First-principles data

Within HSE06 on r2SCAN geometries, SiGe (F-43m) with V on 3.12% of the Si sites (7.3×10²⁰ cm⁻³) (ordered alloy, periodic array of neutral dopants, at the undoped r2SCAN lattice, no spin-orbit coupling) (remark: not checked against measurements) is found to have a band-center energy of the second-lowest V d level in the majority-spin conduction band, referenced to the VBM of 1.85 eV, a second-lowest majority-spin V d conduction-band level bottom above the VBM of 1.85 eV, an upper edge of the second-lowest majority-spin V d resonance in the conduction band relative to the VBM of 1.85 eV, an occupation of the second-lowest V-d state within the conduction band (majority-spin channel) of 0.0 % and a V weight of the second-lowest majority-spin V d level in the CB of 42 %.